We ran HSE06 on a $\mathrm{W_{Zn}}$ center (site 1 of 2) in 4H-ZnS (1 in 16) and found that its substitution energy is 4.86 eV.

When a (100)-oriented surface of NpAsS (P4/nmm) (7.6 Å film) is calculated with GGA-PBEsol, the net magnetic moment μ is 1.26 μB per atom.

When a $\mathrm{Zr_{Sn}}^{0}$ center (site 3 of 4) in ZrSn$_4$S$_4$Se$_6$ (P3m1) (45-atom cell, from the pure elements) is calculated with LDA (remark: doubtful: it includes the strain energy of another functional's geometry), the E$_f$ is -2.21 eV.

When a $\mathrm{Ag_{Ru}}$ center in Ba$_3$ZrRu$_2$O$_9$ (P6$_3$/mmc) (1 in 4) is calculated with r²SCAN, the substitution energy is 3.99 eV.

We ran LDA on TaMo3Ge7Si (Pm) and found that its mean density of states in a window of roughly ±0.4 eV centred on E$_F$ is 0.247 states/eV per atom.

When the (001) surface of Ba3Pd3Cu (C2/m) (14.9 Å film) is calculated with r2SCAN+SOC (remark: doubtful: it includes the strain energy of another functional's geometry), the E$_{surf}$ is 0.60 J/m^2.

When a (100)-oriented surface of Ag$_2$Zn$_3$Ga$_2$ (C2/m) (17.3 Å film) is calculated with r2SCAN+SOC, the mean density of states in a window of roughly ±0.2 eV centred on E$_F$ is 0.300 states/eV per atom.

When a (11$\bar{2}$0)-oriented surface of NaMgCuF$_6$ (P312) (7.7 Å film) is calculated with HSE06 (remark: doubtful: the run may have ended in a false, metastable or unconverged electronic or spin state), the highest spin magnetic moment among all atomic sites is 1.300 Bohr magnetons.

When a $\mathrm{V_{O}}^{0}$ center (next to 2 Hf) in Eu$_2$Hf$_2$O$_7$ (Fd$\bar{3}$m) (44-atom cell) is calculated with HSEsol, the total spin magnetic moment of the cell is 50 Bohr magnetons and the highest spin magnetic moment among all atomic sites is 6.229 Bohr magnetons.

We ran HSE06 on a (110) surface slab of Ta$_4$WRu (about 9 Å thick, with Fe for the outermost Ru) and found that its WF is 4.69 eV.

When a $\mathrm{V_{N}}^{0}$ center (site 2 of 2) in Hf$_5$TiC$_2$N$_4$ (P$\bar{3}$m1) (36-atom cell) is calculated with r2SCAN+SOC, the mean density of states in a window of roughly ±0.4 eV centred on E$_F$ is 0.262 states/eV per atom.

When ZnCd$_3$Ta$_2$N$_6$ (C2/m) is calculated with GGA-PBEsol (remark: doubtful: the cell and its end members may not have kept one structure), the energy relative to the composition-weighted average of Cd$_2$TaN$_3$ and Zn$_2$TaN$_3$ in their C2/m forms is 8.092 meV/atom.